Calculated properties

When Cu<sub>2</sub>O<sub>3</sub> (Ia-3) is calculated with r2SCAN, the electric field gradient V<sub>zz</sub> at O is -8.07 ×10²¹ V/m², the oxygen electric field gradient (EFG) asymmetry parameter is 0.60, the abs(C<sub>Q</sub>) for O is 5.00 MHz and the highest-frequency O NQR line is 1.41 MHz.
When Cs<sub>2</sub>HgNpCl<sub>6</sub> (Pmmn) is calculated with r²SCAN+rVV10, the absolute difference between majority- and minority-spin VBM energies is 0.05 eV and the E<sub>CBM</sub>(opposite spin) − E<sub>CBM</sub> is 0.51 eV.